Simulation summary

Formula, Symmetry, Theory, net spin moment [Bohr magnetons per atom]
tantalum rhenium phosphide TaReP, Pnma, GGA-PBEsol, 0.00
Cd(HCO2)2, Imm2, r²SCAN, 0.00
Si2Cl3F, Cm, r²SCAN+rVV10, 0.00
Hg₆(PF₆)Te₄F₃, P1, r²SCAN, 0.00
Ac3ThPbAs3, Pm-3m, r²SCAN, 0.00
potassium hexafluoroarsenate(V), R3̄m, r²SCAN+rVV10, 0.00
RuSbAs, P21/c, r²SCAN, 0.00
rubidium thallium lutetium fluoride Rb₂TlLuF₆, Fm3̄m, r²SCAN, 0.00
Mg₂In intermetallic, I4₁/amd, r²SCAN, 0.00
CdInPSe₄, I4̄, r²SCAN+rVV10, 0.00
α-Ca₃Al₂N₄, -, r²SCAN, 0.00
orthorhombic strontium tin oxide, Pnma, r²SCAN+rVV10, 0.00
hexagonal Pd₂Ge, -, r²SCAN, 0.00
ZnGa2As2PH3S, Cmc21, HSE, 0.00
Ca3GeN, Pnma, r²SCAN+rVV10, 0.00
FeSeS, P2₁/c, r²SCAN, 0.00